Within r2SCAN, interstitial H in amorphous In-Zn oxide (In:Zn = 1:5) (charge -1, with H bonded to Zn at 1.66 Å, Zn at 1.68 Å, and 2.56 Å from the nearest O) (remark: a learned potential made the glass; this method's wavenumbers just missed their lab check) is found to have a highest-frequency H vibrational mode (harmonic) of 1450 1/cm.

the gas-phase dissociative electron attachment e⁻ + IrCp(CO)(thf) → IrCp(CO)⁻ + THF (thf: tetrahydrofuran) was studied in B2GP-PLYP-D3(BJ)//ωB97X-D3(BJ) (remark: not checked against measurements), where its thermochemical reaction threshold ΔE(0 K) equals -0.42 eV.

Si-H scission by HF2⁻ (aq., SiH(GeH3)(OH)-H cluster for SiGe) (associative attack at 1 molar etchant, with 3 more water molecules included explicitly) was studied in DLPNO-CCSD(T)/CBS//B3LYP-D4 plus ωB97M-V/SMD solvation (remark: this method missed its lab check; the change with temperature is unreliable), where its log₁₀(k_TST/s⁻¹) per bond (80 °C, [etchant] = 1 M) equals 1.7.

Within HSE06, Ge_Y–N_O in bixbyite Y2O3 (charge -1, spin 1/2, on the Y site with 6 O at a mean 2.28 Å, about C1 symmetry, nucleus: O with 3 Y at 2.15 to 2.21 Å, 2.84 Å from the atom with the most spin) (remark: this charge is never the stable one) is found to have an integrated p spin density inside the atomic PAW sphere of 0.010 electrons.

Within DD-PBE0 on HSE06 geometries, the point defect Au_Si in zinc-blende SiC (3C polytype, charge +1, spin 1, about C1 symmetry, nucleus: Si with 4 C at 1.87 to 1.88 Å, 1.87 Å from the atom with the most spin) (remark: the ground state is unsure) is found to have a local spin population from Voronoi analysis of 0.009 electrons.

Within r2SCAN ΔSCF on r2SCAN+rVV10 geometries, a surface Al atom (bonded to F and 4 O, and to As of the adsorbate; 1.8 Å below the adsorbate-free surface's top heavy atom) beside intact adsorbed AsH3 on amorphous Al2O3 with 7.2 F per nm² (coverage 0.90 per nm²) (remark: its lab check passed, but had no case like this; one small patch, and a learned potential made the glass; the surface is metastable, as it has a lower form; its calibration, in a metal, may not carry over) is found to have an Al 2p3/2 binding energy (referenced to the vacuum level of the adsorbate-free surface, calibrated to one measured line) of 81.73 eV.

Er on Ba's site in tetragonal BaTiO3 (P4mm) (with the pure elements as reservoirs) was studied in rev-vdW-DF2 with HSE06 band edges (remark: the perfect host is probably unstable at 0 K; the guest's 4f shell is frozen; not checked against measurements), where its formation energy for EF in the middle of the band gap equals -1.40 eV and its stable charge state q at midgap EF equals 1 e.

Within rev-vdW-DF2, an ordered monolayer of the thiol C8H18S (R-SH → RS* + ½ H2, R = octyl) on pristine Al(111) (coverage 4.84 molecules nm⁻², 1 per surface cell) is found to have a number of gauche dihedrals in the tail chains of 0 per cell, an average number of bonds to the surface of 2 per molecule and a mean molecule–substrate sulfur–aluminum bond distance of 2.45 Å.